Calculated properties

Task: estimate the transition-state theory on optB88-vdW//r²SCAN+rVV10 result for the reaction benzotriazole → C6H4N3* + H* (by C-H scission) on bare W(110) surface (1.13 nm² slab cell, gas phase at 10 Pa) (remark: r2SCAN+rVV10 missed its lab check on sticking probabilities; with estimated vibrations).
Answer: Arrhenius activation energy of the reaction from the adsorbed state at 250 °C 0.65 eV, decadic logarithm of the rate coefficient in s⁻¹ for reaction out of the adsorbed state at 250 °C 7.0, log10 of the backward rate constant (s⁻¹) at 250 °C 3.1 and log10 of the reaction probability at 250 °C 0.0

Task: estimate the r²SCAN+rVV10//rev-vdW-DF2 result for MoO2F2 on the (110) surface of molybdenum precovered with 23.2 boron atoms per nm² (lateral cell area: 1.12 nm²) (remark: the same calculation in rev-vdW-DF2 missed its lab check on clean surfaces; it may split as it lands; it binds differently on the clean surface).
Answer: change in adsorption energy relative to the clean surface (positive = weaker binding) 4.07 eV

Q: What does B2GP-PLYP-D3(BJ)//ωB97X-D3(BJ) give for the gas-phase electron-impact dissociative ionization Sb(CF3) + e⁻ → CF3⁺ + Sb + 2e⁻ (remark: not checked against measurements)?
A: The Eth (thermochemical, 0 K) is 11.05 eV.

Q: What does HSE06 on r²SCAN geometries give for a Ga atom (neighbours O at 1.92, 1.97, 1.97, 2.00, 2.01 and 2.12 Å; nearest metal Ga at 2.89 Å; 3.63 Å from the defect) at interstitial H (charge +1; as a hydroxyl; nearest metals Ga at 2.4 Å, Ga at 2.5 Å, Ga at 2.8 Å, Ga at 3.3 Å and Ga at 3.3 Å) in amorphous Ga2O3 (a-Ga2O3) (remark: such values missed their lab check; a learned potential made the glass; includes a lasting rearrangement of the glass)?
A: The ⁷¹Ga quadrupole coupling C_Q (eQV_zz/h) is -11.4 MHz and the EFG asymmetry parameter η is 0.52.